Calculated properties

Crystal; Symmetry; Case; Method; Remark; Result
an extra W atom in amorphous Al3O3N; -; Fermi level at mid-gap; r²SCAN; "not checked against measurements; a learned potential made the glass; a higher charge may be more stable"; most stable charge state 3 e
ordered Sc0.125Al0.875N; Cm, No. 8; iridium-on-aluminum substitution, ordered alloy, Wyckoff position 2a, coordinated by 4 N at an average distance of 1.91 Å; DD-RSH-CAM; "spin-orbit coupling matters here, and is left out; less sure for a partly filled d or f shell; a charge may not be stable"; "transition level above valence band (-3/-4) 5.79 eV; transition level below conduction band (-3/-4) 0.22 eV"
B1 MgO; -; palladium-on-magnesium substitution, charge 0, spin 1, about Oh symmetry, nucleus: Pd with 6 O at 2.20 Å, part of the defect and with the most spin; DD-PBE0 on HSE06 geometries; -; net spin on the atom (in its Voronoi cell) 1.406 electrons
4H-SiC; P63mc; Ti on Si's site next to interstitial F, 4H polytype, charge -1, on the Si site with 4 C at 1.89 to 1.90 Å, atom: C with 3 Si at 1.83 to 1.89 Å, 1 Ti at 2.06 Å and 1 F at 2.33 Å, 2.1 Å from the defect; r²SCAN; -; "Bader charge of C (ground state) -2.46 e; change in the Bader charge of C (from the perfect crystal) 0.27 e"
corundum-type Ga2O3; -; cerium-on-gallium substitution; DD-RSH-CAM; "less sure for a partly filled d or f shell; the host's gap may be too wide; not checked against measurements"; "transition level above valence band (+1/0) 4.39 eV; transition level below conduction band (+1/0) 1.50 eV"
Ta4N5; I4/m, No. 87; fluorine diffusing interstitially, the diffusing fluorine pushes a host nitrogen atom off its site and takes its place along the way; PBEsol on rescaled r2SCAN geometries; "not checked against measurements; the barrier for three-dimensional diffusion is at rougher settings; one hop wasn't confirmed by a DFT saddle, so a barrier may be higher"; "migration barrier for diffusion in three dimensions (without zero-point energy) 3.93 eV; migration barrier for diffusion in three dimensions (with zero-point energy from r2SCAN) 3.93 eV"
CoSi; P213; free-standing 0.76 nm thick (111) film, 12 atomic layers, unlike faces with the top one Co-terminated and cut 0.71 Å above the next Si layer, with 3 F atoms/nm² adsorbed in an ordered layer on the top face; RPBE on rescaled r2SCAN geometries; this method missed its lab check on elements' work functions; work function (mean of the top and bottom faces) 5.07 eV
B-Nb2O5; C2/c; B on Nb's site; r²SCAN; this charge state isn't settled; "distance from the B atom to its nearest neighbour, O (charge +4) 1.46 Å; displacement of the B atom from the lattice site (charge +4) 1.68 Å"
monoclinic ZrO2; P21/c; vanadium (V, which isn't a vacancy) on Zr's site, charge -1, spin 1, about C1 symmetry, nucleus: Zr with 7 O at 2.08 to 2.27 Å, 3.42 Å from the atom with the most spin; PBEsol on HSE06 geometries; "hardly checked against measurements for such a metal; the isotropic part lacks core polarization"; axial ⁹¹Zr hyperfine coupling b (A∥ = a + 2b) -0.29 MHz
SiO2 layer on the (1-100) surface of GaN; -; "Ga atom (bonded to 3 N at 1.96 to 1.97 Å and 1 Ga at 2.85 Å; 1.9 Å from the defect's centre; 3.7 Å into the GaN from the interface) at an N vacancy (charge 0; spin moment 1 μB; 4.4 Å into the GaN from the interface) in a stack"; HSE06 ΔSCF; "atoms' shifts narrowly missed their lab check; one small model of the interface; the mean of any spin-split line"; core-level Ga 2p binding-energy shift (relative to the same atom without the defect) -0.23 eV
La-substituted m-phase HfO2 (P21/c), cation-site fraction 12.5%, compensating vacancies on 3.12% of the O sites, dopants filling adjacent cation planes in turn with the planes normal to the polar phase's a axis; -; σ = 0, Hf28La4O62 supercell; r2SCAN+rVV10; -; "effective coordination number of La 6.3; mean bond length of La 2.404 Å; effective coordination number of Hf 6.4; mean bond length of Hf 2.119 Å; effective coordination number of O 3.2; mean bond length of O 2.133 Å"
NH3 adsorbed on Ir(111) precovered with 7.8 Cl per nm²; -; 1.03 nm² cell; rev-vdW-DF2; "the layer rearranges into a higher form than its reference, and a lower one may exist; the search may have missed a lower arrangement of the layer"; "net Bader charge on the adsorbate 0.25 e; work function change on adsorption -0.41 eV; highest harmonic wavenumber of the adsorbate 3204 cm-1"